Calculations on the reaction [CH3O3S]* + Ru(EtCp)2 → EtCp* + [CH3O3S]Ru(EtCp)* (Ru(EtCp)2 = bis(ethylcyclopentadienyl)ruthenium) at a full inhibitor layer of methanesulfonic acid (bound by MeSO3H → CH3SO3* + ½ H2; 5.7 per nm²) on bare Ru(0001) (1.57 nm² cell, gas at 10 Pa) with transition-state theory on rev-vdW-DF2//r²SCAN+rVV10 (remark: not checked against measurements; a surface atom is drawn up, over an unknown barrier; an inhibitor lifts off the surface, over an unknown barrier; from a constrained structure, not a true saddle; includes a rearrangement of the surface; its electronic state is in doubt; with estimated vibrations) yield a base-10 logarithm of the unimolecular rate constant from the adsorbed state in s⁻¹ at 250 °C of -57.4.
Calculations on the reaction [C5H7O2]* + HfCp2Cl2 → Cl* + [C5H7O2]Hf(C5H5)2Cl (HfCp2Cl2 = dichlorobis(cyclopentadienyl)hafnium) at a full inhibitor layer of acetylacetone (enol) (bound by Hacac + NH2* → C5H7O2* + NH3; 3.4 per nm²), less one molecule per cell, on a-Si₃N₄ surface bearing 4.3 NH₂ groups and 4.3 NH groups per nm² (1.16 nm² cell, gas at 10 Pa) with transition-state theory on optB88-vdW//r²SCAN+rVV10 (remark: not checked against measurements; a higher saddle may lie on the way; from a constrained structure, not a true saddle; its edge-sharing tetrahedra may be unusually reactive; one patch of a glass that a learned potential made; the slab has a lower form; with estimated vibrations) yield a base-10 logarithm of the unimolecular rate constant from the adsorbed state in s⁻¹ at 250 °C of -24.3.